Crystal & Space group & System & Functional & Remark & Result \\
\hline
single H2 molecule on free-standing pristine H-phase WSe2 monolayer & - & - & r2SCAN+rVV10 & r2SCAN+rVV10 missed its lab check on the few such cases measured & energy of the physisorbed state relative to the separated adsorbate and surface -0.034 eV \\
tetragonal α-cristobalite SiO2(101) with single silanols (4.9 per square nanometre) and 4.9 added HCl per square nanometre & - & one impact of a neutral 25 eV Ar atom, incident at 0° to the surface normal, trajectory 1.69 Å from H (height 0.7 Å above the top) and 1.79 Å from a top-level O, 0 K slab & r2SCAN molecular dynamics & one trajectory, not a mean & maximum O recoil energy in the slab 2.59 eV; maximum H recoil energy in the slab 0.38 eV; maximum Cl recoil energy in the slab 1.11 eV \\
interstitial O in amorphous In-Zn oxide (In:Zn = 1:1) & - & at a site where it rests at charge 0 as a peroxide ion, with O bonded to In at 2.19 Å, In at 2.23 Å, In at 2.30 Å, and O bonded to Zn at 1.99 Å, In at 2.27 Å, Fermi level at the conduction band minimum, against ½O2 & HSE06 (relaxed in HSE06) & a learned potential made the glass; not checked against measurements, and a related check on crystals missed; one site in one model; includes a lasting rearrangement of the glass & formation energy in charge state -2 -0.58 eV \\
4H-SiC(000-1), with one H on each top C atom, after replacing 12.2 H per nm² by I & - & reaction H(surface) + HI(g) → I(surface) + H2(g), 0.98 nm² cell & RPBE//r2SCAN+rVV10 & r2SCAN+rVV10 missed its lab check on metals; a rebuilt layer, which a real surface needn't reach; on the hexagonally stacked one of this polytype's two terraces & average reaction energy from zero to this coverage 1.84 eV; mean ΔE_rxn from 9.2 nm⁻² up to this coverage 0.72 eV \\
α-Al2O3 & R-3c & Pt on Al's site & hybrid DFT (HSE06) & spin-orbit coupling matters here, and is left out; less sure for a partly filled d or f shell; an unsure finite-size correction; the host's gap may be too narrow & (-3/-5) charge transition level above the VBM 7.53 eV; (-3/-5) charge transition level below the CBM 0.59 eV \\
gaseous GaMe2(OCH2CF3) & - & name: dimethyl(2,2,2-trifluoroethoxo)gallium & binary-encounter-Bethe (BEB) theory on G0W0 levels//ωB97X-D3(BJ) & not checked against measurements & total electron ionization cross section at 100 eV 18.1 Å²; total electron ionization cross section at 200 eV 15.6 Å²; total electron ionization cross section at 500 eV 9.95 Å²; total electron ionization cross section at 1000 eV 6.28 Å² \\
gaseous GaMe3(AsH3) & - & name: (arsine)trimethylgallium & G0W0@ωB97X-D3(BJ)//ωB97X-D3(BJ) & not checked against measurements & E_B of occupied level 2 (numbered from the HOMO, degenerate levels grouped) 10.4 eV; E_B of occupied level 3 (numbered from the HOMO, degenerate levels grouped) 13.2 eV; E_B of occupied level 4 (numbered from the HOMO, degenerate levels grouped) 13.5 eV; E_B of occupied level 5 (numbered from the HOMO, degenerate levels grouped) 13.8 eV; E_B of occupied level 6 (numbered from the HOMO, degenerate levels grouped) 14.0 eV; E_B of occupied level 7 (numbered from the HOMO, degenerate levels grouped) 21.2 eV \\
CuAu-I ordered GaInAs2 & P-4m2 & indium-on-arsenic antisite defect, In and Ga in alternate (001) planes (the real alloy is mostly random), charge +2, atom: As with 2 Ga at 2.50 to 2.51 Å and 2 In at 2.62 to 2.69 Å, 4.1 Å from the defect & DFT (r2SCAN) & the ground state's spin is unsure & As Bader charge q (ground state) -0.66 e; change in As Bader charge relative to the perfect crystal 0.03 e \\
gas-phase abstraction Pt(CH3)2(cod) + O → Pt(CH2)(CH3)(cod) + OH & - & cod: 1,5-cyclooctadiene & ωB97X-D3(BJ) & - & Δ_rS(298 K, 1 bar) 30.1 J/(mol K); ZPE contribution to the enthalpy of reaction -12.3 kJ/mol \\
cubic BAs & F-43m & (001)[110] shear loading, all other σ_ij = 0 & DFT (r2SCAN) & - & volumetric strain at a shear strain of 28% 6.5 % \\
amorphous Ga2O3 & - & Ga atom (with a share of the trapped electrons; neighbours O at 1.81, 1.85 and 2.02 Å; nearest metal Ga at 2.40 Å; 1.7 Å from the defect) at an O vacancy with one H 2.3 Å away (charge -1; as H on metal; the missing O was bonded to 3 Ga; the metals nearest to the vacant site are Ga at 1.0 Å, Ga at 1.7 Å, Ga at 3.0 Å, Ga at 3.5 Å and Ga at 3.6 Å) & LAK ΔSCF on r2SCAN geometries & not checked against measurements; a learned potential made the glass; metals trap two of the electrons; includes a lasting rearrangement of the glass; without the cell's charged background, about 0.2 eV higher per unit of positive charge & Ga 2p XPS binding energy shift vs. the mean over Ga atoms in the defect-free film -0.70 eV \\
one S_Si substitutional defect at 5.4 Å depth under the C49-TiSi2(021) surface with Si termination & - & axes a < c < b & rev-vdW-DF2 & the real surface would probably be partly covered by its own adatoms & h_S above the clean-surface top atomic plane -5.36 angstrom; displacement Δr of S from its nominal lattice site 0.16 angstrom; S–Si NN distance 2.44 angstrom; S–Ti NN distance 2.56 angstrom; Bader charge on S -1.22 e; greatest distance moved by a host atom 0.47 angstrom \\
clean Al(111) surface & - & F atom (bonded to Mo, and to Al of the surface; one of 3 alike) of intact adsorbed MoF6, surface coverage 0.91 nm⁻² & PBEsol ΔSCF on r2SCAN+rVV10 geometries & its lab check passed, but had no case like this; at best metastable, as a reacted form is lower & F 1s binding energy (referenced to the Fermi level, calibrated to one measured line) 685.36 eV \\
polar Pca2₁ HfO2 containing Eu on 6.25% of cation sites together with compensating O-site vacancies on 1.56% of O sites & - & zero stress, single Hf30Eu2O63 SQS cell, homogeneous polarization switching with polar and spacer layers interchanged & r2SCAN+rVV10 & not checked against measurements; another path to the same state is lower & barrier height for polarization switching 91.9 meV per formula unit \\
hexagonal TaN & P-62m & V_N–He complex & PBEsol on rescaled r2SCAN geometries & not checked against measurements & log10 of the vacancy concentration per host atom required to trap 50% of the He at 100 °C -15.9; log10 of the vacancy concentration per host atom required to trap 50% of the He at 400 °C -9.0; log10 of the vacancy concentration per host atom required to trap 50% of the He at 800 °C -5.7 \\
isolated gold adatom on the (0001) surface of ruthenium subjected to 3% tensile biaxial strain & - & - & RPBE & the same calculation in r2SCAN+rVV10 missed its lab check on metal adatoms & adatom binding energy relative to the free atom (negative = bound) -2.817 eV \\
amorphous In-Ga-Zn-O (In:Ga:Zn = 1:1:2) & - & In atom (bonded to 5 O; to 6 O without the defect; 4.00 Å from the defect) at an O vacancy (charge +2; the missing O was bonded to 1 Ga and 2 Zn; nearest metals Zn at 2.4 Å, Zn at 2.5 Å, Ga at 3.0 Å, Zn at 3.1 Å and Ga at 3.3 Å) & DFT (r2SCAN) & not checked against measurements; a learned potential made the glass; without the cell's charged background, about 0.2 eV higher per unit of positive charge; with the core hole its sign may differ & In 1s XPS binding energy shift (initial-state approximation) referenced to the mean of all In sites in the defect-free film -0.25 eV; initial-state contribution to the In 1s binding energy shift, referenced to the same atom with no defect present -0.06 eV \\
otherwise hydrogen-terminated diamond(111) & - & reaction SiH3* → SiH3(g) (desorption of a radical) at a surface C atom, H bonded to a neighbouring C, A = 0.88 nm² per cell & rev-vdW-DF2//r2SCAN+rVV10 & not checked against measurements & energy change on desorption 3.13 eV \\
the aqueous oxidation of the Ge-Si bond of Ge(SiH3)2(OH)-SiH3 (a cluster model of SiGe) by H2O2 with HCl & - & 3 further explicit waters, etchant at 1 mol/L, its parts already together, multistep oxidation & B3LYP-D4/C-PCM & this method missed its lab check; ωB97M-V's barriers for Ge and SiGe are far above those from measured etch rates & free energy difference at 25 °C between the two points that fix the ωB97M-V barrier (upper minus lower) 77.3 kJ/mol \\
ZnF2(110) with one added ZnF2 unit & - & reaction Zn* + F* + HCOOH(g) → Zn(HCOO)* + HF(g) at the added Zn atom (originally bonded to 5 F), 1.65 nm² cell & ωB97M-V//r2SCAN+rVV10 & not checked against measurements & reaction energy ΔE for taking up the ligand -0.61 eV \\
cubic AlNi & Pm-3m & beryllium diffusion by exchange with a vacancy, substituting for Ni, as a complex with a vacant Ni site & RPBE on r2SCAN geometries & not checked against measurements & impurity–vacancy binding energy (positive if attractive) 0.02 eV \\
amorphous In-Ga-Zn-O (In:Ga:Zn = 5:1:6) & - & O atom (bonded to 2 In and 2 Zn; 3.37 Å from the defect) at an O vacancy (charge +2; the missing O was bonded to 1 In and 2 Zn; nearest metals In at 2.2 Å, Zn at 2.7 Å, Zn at 2.8 Å, Zn at 2.8 Å and Zn at 3.0 Å) & DFT (r2SCAN) & such values missed their lab check; a learned potential made the glass; includes a lasting rearrangement of the glass & C_Q (e²qQ/h) of ¹⁷O 1.75 MHz; quadrupolar asymmetry 0.32 \\
ferroelectric Pca2_1 Hf0.5Zr0.5O2(001) film sandwiched between Ta-terminated TaN(111) electrodes under short-circuit conditions & - & 8 cation planes thick, ordered alloy, rock-salt TaN strained to fit the film, abrupt single-domain model, polarization counted from cubic fluorite, with 1 O added for each outermost cation at its top interface, polarized toward the top interface & r2SCAN+rVV10 & not checked against measurements; an electrode reconstructed; an electrode reconstructed in the reference capacitor; includes any change in the interface's reconstruction & formation energy of the O-rich interface from the stoichiometric one, referenced to O2 at 0 K without correction -4.86 eV per O added \\
monoclinic HfO2 & P21/c & Sc on Hf's site next to a vacancy of O, charge +1, on the O site with 3 Hf at 2.04 to 2.14 Å, atom: Hf with 6 O at 2.02 to 2.15 Å, 2.3 Å from the defect & r2SCAN ΔSCF & such values missed their lab check, which had only other elements; the frozen core may make Hf's shifts 10 to 20% too large & Hf 4f core-level shift relative to the perfect crystal 0.41 eV; Hf 4f BE shift due to initial-state effects, relative to the perfect lattice 0.38 eV; ΔE_B(Hf 4f) due to final-state effects (vs. the pristine host) 0.03 eV \\